Computed values

Q: What does r2SCAN-L give for Ru6CoAu (space group Pm-3)?
A: The density of states within about 0.2 eV of the Fermi level is 1.333 states/eV per atom, the spin polarisation near the Fermi level is 9.08 % and the largest spin moment on one atom is 1.583 μB.

Q: What does MACE-MPA-0 (machine-learned potential) give for the vanadium molybdenum oxide V₂MoO₆ (space group P-31m)?
A: The shear modulus (Hill average) is 52.83 GPa, the Young's modulus (Hill average) is 143.8 GPa, the elastic constant C11 is 246.2 GPa, the elastic constant C12 is 171.0 GPa, the elastic constant C13 is 126.5 GPa and the elastic constant C33 is 220.2 GPa.

Task: estimate the WC result for NbPt6Sn (space group P4/mmm).
Answer: density of states within about 0.2 eV of the Fermi level 0.665 states/eV per atom

Q: What does HSE06 give for K₂SF₂Cl₄ (space group I4/mmm) (keeping the K₂SeF₂Cl₄ lattice)?
A: The mean distance to the nearest neighbour is 2.380 Å and the mean distance from the S site to its 2 nearest neighbours is 1.771 Å.